{"formula": "zinc-blende GaAs", "sg": "F-43m", "case": "Br on As's site", "xc": "r²SCAN with HSE06 band edges", "remark": "further charges may be stable", "(2+/1+) thermodynamic transition level above the valence band edge [eV]": 1.23, "(2+/1+) thermodynamic transition level below the conduction band edge [eV]": 0.12}
{"formula": "MgO₅Se₂", "sg": "Pbcn", "case": "Li in an interstitial position (Liᵢ)", "xc": "hybrid DFT (HSE06)", "remark": "further charges may be stable", "(1+/0) thermodynamic transition level above the valence band edge [eV]": 2.98, "(1+/0) thermodynamic transition level below the conduction band edge [eV]": 1.42}
{"formula": "cubic Sc2O3", "sg": "Ia-3", "case": "N on O's site next to Si on Sc's site", "xc": "DFT (r2SCAN)", "lowest energy found relative to the nearest-neighbour configuration for defects 4.65 Å apart in charge state 0 [eV]": 0.56, "lowest energy found relative to the nearest-neighbour configuration for defects 4.8 Å apart in charge state 0 [eV]": 0.70}
{"formula": "beta-AgVO3", "sg": "Cm", "case": "(100) surface, ending in half a plane of Ag over O, from the bulk band edges", "xc": "DFT (r2SCAN)", "E_vac − E_VBM [eV]": 6.73}
{"formula": "GaH₈N₄Na", "sg": "P2₁/c", "xc": "r²SCAN+rVV10", "heat of formation [eV/atom]": -0.43}
{"formula": "N₂WZn", "sg": "P6₃/mmc", "case": "Li dopant on a Zn site (Li_Zn), in equilibrium with the host's decomposition products", "xc": "r²SCAN with HSE06 band edges", "remark": "Its formation energy is below zero at every Fermi level, so either the crystal takes up this defect in bulk, or a competing phase that would limit it isn't listed", "ΔH_f (E_F = E_VBM + E_g/2) [eV]": -1.20}
{"formula": "Cu₆Sc₅Ti", "sg": "Immm", "case": "neutral Ti vacancy defect (Vac_Ti), at the Ti-rich extreme", "xc": "DFT (r2SCAN)", "remark": "ends as Cu on Ti's site beside a vacancy of Cu", "ΔE_f without atomic relaxation [eV]": 2.25, "Δμ_tot [μB]": 0.0}
{"formula": "β-N₄Si₃", "case": "Si–Ti defect pair (Si_N–Ti_Si)", "xc": "hybrid DFT (HSE06)", "E_b (isolated defects minus complex) for p-type limit, E_F = E_v [eV]": 3.40, "E_b (isolated defects minus complex) for E_F = E_v + E_g/2 [eV]": 0.66, "E_b (isolated defects minus complex) for neutral defects [eV]": 1.45}
{"formula": "2H-S₂W", "sg": "P6₃/mmc", "case": "N dopant on a S site (N_S), at the allowed chemical potentials that minimize its formation energy", "xc": "r²SCAN+rVV10 with HSE06 band edges", "ΔH_f (E_F = E_VBM + E_g/2) [eV]": 0.90}
{"formula": "rhombohedral BaO₃Ti", "case": "Fe in an interstitial position (Feᵢ)", "xc": "r²SCAN with HSE06 band edges", "remark": "further charges may be stable", "spectral width of the emission at T = 300 K (h⁺ capture, initial q = +2) [eV]": 0.65}
{"formula": "monoclinic AlNbO₄(111)", "sg": "C2/m", "case": "O termination above NbO and Al, from the bulk band edges", "xc": "hybrid DFT (HSE06)", "E_vac − E_VBM [eV]": 8.46}
{"formula": "CdSe₃Zn₂(010)", "sg": "Cc", "case": "CdZnSe termination above Se", "xc": "r²SCAN+rVV10", "tensile surface stress τ averaged over in-plane directions [N/m]": 0.2}